First-principles data

Crystal; Symmetry; System; Theory; Remark; Result
α-molybdenum(IV) telluride; -; point defect Al_{i}; r²SCAN+rVV10; "the spin is unsure; a lower state may be missing"; unpaired electrons (charge -1) 0.0
zircon (ZrSiO4); -; point defect Na_{Zr}; DFT (r2SCAN); -; "unpaired electrons (charge +1) 0.0; unpaired electrons (charge -1) 0.0; unpaired electrons (charge -2) 1; unpaired electrons (charge -3) 0.0"
cubic ordered Mg0.125Zn0.875Se; #216; point defect Ru_{i}, ordered phase of the alloy; DFT (r2SCAN); "the spin is unsure; a lower state may be missing"; "unpaired electrons (charge +2) 0.0; unpaired electrons (charge +1) 1; unpaired electrons (charge 0) 2; local moment on the Ru atom (charge +1, in its PAW sphere) 0.87 μB; local moment on the Ru atom (charge 0, in its PAW sphere) 1.73 μB"
cubic ordered Ga0.75Al0.25P; #215; Ga-site vanadium, ordered phase of the alloy; DFT (r2SCAN); -; "unpaired electrons (charge +1) 1; unpaired electrons (charge 0) 2; unpaired electrons (charge -1) 3; local moment on the V atom (charge +1, in its PAW sphere) 1.13 μB; local moment on the V atom (charge 0, in its PAW sphere) 1.85 μB; local moment on the V atom (charge -1, in its PAW sphere) 2.29 μB"
MgZnSe2; P-4m2; Ir on Mg's site, an ordered alloy; r²SCAN+rVV10; the spin is unsure; "unpaired electrons (charge +2) 1; unpaired electrons (charge +1) 2; unpaired electrons (charge 0) 3; unpaired electrons (charge -1) 2; local moment on the Ir atom (charge +2, in its PAW sphere) 0.56 μB; local moment on the Ir atom (charge +1, in its PAW sphere) 1.15 μB"
tetragonal ordered AlSb0.5As0.5; #115; point defect Ge_{Al}, ordered phase of the alloy; r²SCAN+rVV10; -; "unpaired electrons (charge +1) 0.0; unpaired electrons (charge 0) 1"
BN; F-43m; interstitial Pd; DFT (r2SCAN); "the spin is unsure; a lower state may be missing"; "unpaired electrons (charge +3) 1; unpaired electrons (charge +2) 0.0; unpaired electrons (charge 0) 0.0; unpaired electrons (charge -2) 0.0; local moment on the Pd atom (charge +3, in its PAW sphere) 0.07 μB"
luzonite Ga0.75Al0.25As; #215; point defect Sn_{As}, ordered phase of the alloy; DFT (r2SCAN); the spin is unsure; "unpaired electrons (charge +1) 2; unpaired electrons (charge 0) 1; unpaired electrons (charge -1) 0.0; local moment on the Sn atom (charge +1, in its PAW sphere) 0.40 μB; local moment on the Sn atom (charge 0, in its PAW sphere) 0.21 μB"
zinc-blende ZnS; -; point defect Bi_{S}; DFT (r2SCAN); the spin is unsure; "unpaired electrons (charge +2) 3; unpaired electrons (charge +1) 2; unpaired electrons (charge 0) 1; unpaired electrons (charge -1) 0.0; local moment on the Bi atom (charge +2, in its PAW sphere) 1.38 μB; local moment on the Bi atom (charge +1, in its PAW sphere) 0.87 μB"
tetragonal hafnium(IV) oxide; #137; point defect Ir_{Hf}; DFT (r2SCAN); the spin is unsure; "unpaired electrons (charge -1) 0.0; unpaired electrons (charge -3) 0.0"
cubic ordered ZnSe0.25S0.75; #215; point defect Sn_{Se}, ordered phase of the alloy; DFT (r2SCAN); the spin is unsure; "unpaired electrons (charge +4) 0.0; unpaired electrons (charge +1) 3; unpaired electrons (charge 0) 2; unpaired electrons (charge -1) 1; unpaired electrons (charge -2) 0.0; local moment on the Sn atom (charge +1, in its PAW sphere) 0.86 μB"
B-ditantalum pentoxide; -; point defect Co_{Ta}; DFT (r2SCAN); -; "unpaired electrons (charge +5) 3; unpaired electrons (charge 0) 2; unpaired electrons (charge -3) 3; local moment on the Co atom (charge +5, in its PAW sphere) 1.21 μB; local moment on the Co atom (charge 0, in its PAW sphere) 1.04 μB; local moment on the Co atom (charge -3, in its PAW sphere) 2.67 μB"
B3 aluminum monophosphide; -; point defect Li_{Al}; DFT (r2SCAN); -; "unpaired electrons (charge -1) 1; unpaired electrons (charge -2) 0.0"
cubic ordered AlSb0.75As0.25; #215; point defect Sr_{Al}, ordered phase of the alloy; r²SCAN+rVV10; -; "unpaired electrons (charge 0) 1; unpaired electrons (charge -1) 0.0; local moment on the Sr atom (charge 0, in its PAW sphere) 0.03 μB"
YAG (yttrium aluminium garnet); -; point defect Pd_{i}; DFT (r2SCAN); "the spin is unsure; a lower state may be missing"; "unpaired electrons (charge +4) 0.0; unpaired electrons (charge +3) 1; unpaired electrons (charge +2) 0.0; unpaired electrons (charge +1) 1; unpaired electrons (charge 0) 0.0; local moment on the Pd atom (charge +3, in its PAW sphere) 0.56 μB"
trigonal yttrium oxide fluoride; -; point defect Pt_{i}; DFT (r2SCAN); "the spin is unsure; a lower state may be missing"; "unpaired electrons (charge +4) 0.0; unpaired electrons (charge +3) 1; unpaired electrons (charge +2) 0.0; unpaired electrons (charge 0) 0.0; local moment on the Pt atom (charge +3, in its PAW sphere) 0.51 μB"
rhombohedral IGZO; #160; point defect Ca_{In}; DFT (r2SCAN); -; unpaired electrons (charge +1) 0.0
tetragonal perovskite lead(II) titanate; -; point defect Pt_{Ti}; DFT (r2SCAN); the spin is unsure; "unpaired electrons (charge +1) 1; unpaired electrons (charge 0) 0.0; unpaired electrons (charge -2) 0.0; unpaired electrons (charge -4) 0.0"
cubic ordered In0.25Al0.75P; #215; point defect Zn_{In}, ordered phase of the alloy; DFT (r2SCAN); -; "unpaired electrons (charge 0) 1; unpaired electrons (charge -1) 0.0; local moment on the Zn atom (charge 0, in its PAW sphere) 0.04 μB"
α-niobium(IV) oxide; #88; point defect P_{O}, 16f position, CN = 3 (Nb), average neighbour distance 2.04 Å; DFT (r2SCAN); -; "unpaired electrons (charge 0) 1; local moment on the P atom (charge 0, in its PAW sphere) -0.01 μB"
rhombohedral dibismuth tritelluride; #166; point defect Pd_{Bi}; r²SCAN+rVV10; the spin is unsure; "unpaired electrons (charge +1) 0.0; unpaired electrons (charge 0) 1; unpaired electrons (charge -3) 0.0; local moment on the Pd atom (charge 0, in its PAW sphere) 0.29 μB"
ordered Hf0.5Zr0.5O2; #65; point defect Ce_{Zr}; DFT (r2SCAN); -; "unpaired electrons (charge 0) 0.0; unpaired electrons (charge -1) 1; local moment on the Ce atom (charge -1, in its PAW sphere) 0.95 μB"
InAlP2; P-4m2; Rh on Al's site; DFT (r2SCAN); "the spin is unsure; a lower state may be missing"; "unpaired electrons (charge +1) 1; local moment on the Rh atom (charge +1, in its PAW sphere) 0.36 μB"
cubic ordered Mg0.25Zn0.75Se; #215; point defect Ni_{i}, ordered phase of the alloy; DFT (r2SCAN); a lower state may be missing; "unpaired electrons (charge +2) 2; unpaired electrons (charge +1) 1; unpaired electrons (charge 0) 0.0; local moment on the Ni atom (charge +2, in its PAW sphere) 1.35 μB; local moment on the Ni atom (charge +1, in its PAW sphere) 0.79 μB"